Pt3Ni (space group P4/mmm), +0.8% uniaxial strain along [001]; PBEsol+DMFT; largest lasting moment of a d shell in the paramagnet: 0.346 μB; largest instantaneous moment of a d shell: 1.065 μB; mass enhancement of the quasiparticles: 1.313
Cu2NaS4V (space group P-42m); PBEsol+DMFT; largest lasting moment of a d shell in the paramagnet: 0.006 μB; largest instantaneous moment of a d shell: 1.702 μB
Pb3Ni2O5 (space group Cmmm); PBEsol+DMFT; largest lasting moment of a d shell in the paramagnet: 1.764 μB; largest instantaneous moment of a d shell: 1.842 μB
CoTl2 (space group Fddd); PBEsol+DMFT; largest lasting moment of a d shell in the paramagnet: 0.896 μB; largest instantaneous moment of a d shell: 1.612 μB; mass enhancement of the quasiparticles: 2.558
RhPd (space group I41/amd); PBEsol+DMFT; largest lasting moment of a d shell in the paramagnet: 0.257 μB; largest instantaneous moment of a d shell: 1.315 μB; mass enhancement of the quasiparticles: 1.296
Ca2CrO4 (space group I4/mmm), +3% shear strain between [110] and [001]; PBEsol+DMFT; largest lasting moment of a d shell in the paramagnet: 1.726 μB; largest instantaneous moment of a d shell: 2.269 μB; mass enhancement of the quasiparticles: 3.469
CuNi3Pt4 (space group P4/mmm), +1% uniaxial strain parallel to [001]; PBEsol+DMFT; largest lasting moment of a d shell in the paramagnet: 0.338 μB; largest instantaneous moment of a d shell: 1.060 μB; mass enhancement of the quasiparticles: 1.537
Fe4Ga3Si (space group Im-3m); PBEsol+DMFT; largest lasting moment of a d shell in the paramagnet: 0.579 μB; largest instantaneous moment of a d shell: 1.796 μB; mass enhancement of the quasiparticles: 1.718
CrMn3P4 (space group Pm); PBEsol+DMFT; largest lasting moment of a d shell in the paramagnet: 0.782 μB; largest instantaneous moment of a d shell: 2.018 μB; mass enhancement of the quasiparticles: 1.673
RuCo3Ag (space group R3m), at 8 GPa; PBEsol+DMFT; largest lasting moment of a d shell in the paramagnet: 1.054 μB; largest instantaneous moment of a d shell: 1.692 μB; mass enhancement of the quasiparticles: 2.419
O8TiZr3 (space group I-42m), (001) plane strained biaxially by -0.8%; PBEsol+DMFT; largest lasting moment of a d shell in the paramagnet: 0.000 μB; largest instantaneous moment of a d shell: 1.187 μB
BiIrNiSbSr (space group P4/nmm); PBEsol+DMFT; largest lasting moment of a d shell in the paramagnet: 0.052 μB; largest instantaneous moment of a d shell: 0.907 μB; mass enhancement of the quasiparticles: 1.067